Calculated properties

compound  symmetry  system  method  remark  result
baddeleyite-type hafnium oxide  -  defect pair of an Y-on-Hf substitution and a H interstitial defect, net spin 1 μB at charge -1 and 0 μB at charge -2, in a metastable form at charge -1  HSE06 + one-dimensional multiphonon theory  one charge is never the lowest (negative U); the pair isn't bound at some charges; the host also self-traps holes; from an extrapolated curve; other routes probably dominate; depends on where the coupling is taken; such values missed their lab check badly, and real capture can be far faster  direct nonradiative multiphonon hole capture cross section at T = 300 K, initial charge state -2 3.2e-16 cm²; direct nonradiative multiphonon hole capture cross section at T = 150 K, initial charge state -2 1.9e-16 cm²; direct nonradiative multiphonon hole capture cross section at T = 450 K, initial charge state -2 7.7e-16 cm²; direct multiphonon rate coefficient for hole capture at T = 300 K into the defect with initial charge q = -2 2.1e-09 cm³/s; thermal activation energy of σ_p near 300 K, hole capture by the defect in charge state -2 0.04 eV
InGaZnO4  P2/m  W on In's site next to a vacancy of In, Ga and Zn ordered in rows, charge -1, spin 1/2, on the In site with 6 O at a mean 2.19 Å and the In site with 6 O at a mean 2.19 Å, about C1 symmetry, nucleus: W with 6 O at 1.81 to 2.16 Å, part of the defect and with the most spin  DD-PBE0 on HSE06 geometries  sensitive to the k-mesh  ∫(ρ↑ − ρ↓) dV over the atom's Voronoi cell 0.764 electrons